According to r2SCAN, TiIr7 (space group Fm-3m, cubic) (+2% (001) biaxial strain, out-of-plane dimension fixed) has a theoretical band gap of 0.00 eV.
At the r2SCAN+SOC level, HfCrSi2C4 (space group P3m1, trigonal) shows a density of states within about 0.2 eV of the Fermi level of 0.067 states/eV per atom, a largest spin moment on one atom of 2.133 μB and a largest orbital moment on one atom, in size of 0.014 μB.
According to PBEsol, HgTl2Cl2 (space group I4/mmm, tetragonal) has a volume of 34.5 Å³/atom.
According to LDA, TiHf2O6 (space group P-31m, trigonal) (remark: without LO-TO splitting) has a highest zone-center phonon frequency of 758 cm-1.
At the SevenNet-0 (machine-learned potential) level, BaLaZnNbO6 (space group P1, triclinic) shows a bulk modulus of 124 GPa.
According to HISS, Ag2InAlSe4 (space group I-4, tetragonal) has a theoretical band gap of 2.00 eV.
At the r2SCAN level, BaSiO3 (space group Pm-3m, cubic) (in the unit cell of SrSiO3) (remark: without LO-TO splitting) shows a highest zone-center phonon frequency of 625 cm-1.
According to HSE06, MoNi2 (space group C2/c) has a theoretical band gap of 0.00 eV.
According to HSE06, Ta5Fe (space group P4/mmm) (+2.4% biaxial strain in the (100) plane, other dimensions held) has a net magnetic moment of 0.14 μB/atom.
According to LDA, Mg3ZnO2S2 (space group C2) has a volume of 15.7 Å³/atom.
At the MACE-MPA-0 (machine-learned potential) level, In5As2Sb3 (space group R-3m, rhombohedral) shows an elastic constant C44 of 30.90 GPa, a Poisson's ratio (Hill average) of 0.332, a longitudinal speed of sound in a polycrystal of 3.320 km/s, a transverse speed of sound in a polycrystal of 1.667 km/s and an elastic Debye temperature of 186.6 K.
At the PET-OMAD-S (machine-learned potential) level, Nb4VZn (space group Amm2, orthorhombic) shows a shear modulus (Hill average) of 35.91 GPa, a Young's modulus (Hill average) of 99.83 GPa, a highest zone-centre vibration of the computed cell of 233.0 cm⁻¹, an energy of mixing from V5Zn and Nb5Zn in the Cmmm structure of 17.93 meV/atom, a Poisson's ratio (Hill average) of 0.390 and a longitudinal speed of sound in a polycrystal of 4.881 km/s.
According to PBEsol, RbAg2RhF6 (space group R-3, rhombohedral) (+1.6% (11-20) biaxial strain, out-of-plane dimension fixed) (remark: without LO-TO splitting) has a highest zone-center phonon frequency of 489 cm-1.
At the SG4 level, YAgNi (space group Imma, orthorhombic) shows a volume of 17.7 Å³/atom.
According to r2SCAN, Cu3SnTe4 (space group I-42m) has a density of 6.166 g/cm³, a mean distance to the nearest neighbour of 2.591 Å, a lattice constant a of 6.036 Å, a lattice constant c of 12.12 Å and a mean distance from the Cu site to its 4 nearest neighbours of 2.561 Å.
According to rVV10, SrPbO2 (space group P4mm) has a highest zone-centre vibration of the computed cell of 405.8 cm⁻¹.